{"formula": "BaTlAs (11-20)", "sg": "P3m1, trigonal", "case": "d_slab = 9.2 Å", "xc": "HSE", "ionization potential [eV]": 3.60}
{"formula": "Pt3Ag", "sg": "R-3m, rhombohedral", "xc": "r²SCAN", "energy of formation [eV per atom]": -0.02}